First-principles data

formula	symmetry	system	functional	calculated band gap [eV]
SnGe2SSe5	Cm	+1.6% biaxial strain in the (001) plane	HSE06+D3	1.00